DFT results

compound, symmetry, method, ΔEf [eV per atom]
InBiY2O7, P-1, r²SCAN, -2.52